[LDA] C16 Zr2Fe, (101) surface, film thickness 6.3 Å: workfunction = 4.05 eV